Computed values

Task: estimate the ωB97X-D3(BJ) result for the vapor-phase conversion of Ti(CH3)Cl3 and AlH(CH3)2 into TiH(CH3)Cl2 and Al(CH3)2Cl by exchange of ligands.
Answer: ΔrS(298 K, 1 bar) 17.5 J/(mol K) and ΔZPE of reaction -1.4 kJ mol⁻¹

Task: estimate the ωB97X-D3(BJ) result for the gas-phase protolysis Ru(MeCp)2 + HCOOH → Ru(HCOO)(MeCp) + MeCpH (MeCpH: 1-methylcyclopentadiene).
Answer: ΔrS(298 K, 1 bar) 46.1 J/(mol K) and ΔZPE of reaction -6.6 kJ mol⁻¹

Q: What does ωB97X-D3(BJ) give for the gas-phase reaction Hf(N(CH3)2)3Cp + cyclo[NHSiH2NHSiH2] → Hf(NHSiH2NHSiH2(cyclo[CHCHCHCHCH]))(N(CH3)2)3 (second reactant: a molecular model of a silazane ring of two Si; surface modeled: silicon nitride) (remark: the new group bends back onto the metal, which a surface may not allow; a structure keeps a stray imaginary mode)?
A: The ΔrS(298 K, 1 bar) is -177.0 J/(mol K) and the ΔZPE of reaction is 3.8 kJ mol⁻¹.

Q: What does ωB97X-D3(BJ) give for the vapor-phase oxidative addition (OA) step Pt(CH3)2(CO)2 + HBr → PtH(CH3)2Br(CO)2 (remark: the path may end in a higher isomer of the product)?
A: The ΔrS(298 K, 1 bar) is -145.8 J/(mol K) and the ΔZPE of reaction is 13.3 kJ mol⁻¹.

Task: estimate the ωB97X-D3(BJ) result for the gas-phase protolysis Ni(CH2CHCH2)Cp + CH3C(O)OH → Ni(CH2CHCH2)(CH3C(O)O) + CpH.
Answer: ΔrS(298 K, 1 bar) 0.2 J/(mol K) and ΔZPE of reaction -2.8 kJ mol⁻¹

Task: estimate the ωB97X-D3(BJ) result for the gas-phase ligand exchange InF3 + TiCl4 → InClF2 + TiCl3F.
Answer: ΔrS(298 K, 1 bar) 19.3 J/(mol K) and ΔZPE of reaction 0.9 kJ mol⁻¹

Q: What does ωB97X-D3(BJ) give for the homogeneous gas-phase protolytic reaction between YCl3 and CH3OH producing Y(CH3O)Cl2 and HCl?
A: The ΔrS(298 K, 1 bar) is -0.2 J/(mol K) and the ΔZPE of reaction is -11.4 kJ mol⁻¹.

Q: What does ωB97X-D3(BJ) give for the homogeneous gas-phase protolytic reaction between Ti(CH3O)2Br2 and CH3OH producing Ti(CH3O)3Br and HBr?
A: The ΔrS(298 K, 1 bar) is -22.9 J/(mol K) and the ΔZPE of reaction is -11.5 kJ mol⁻¹.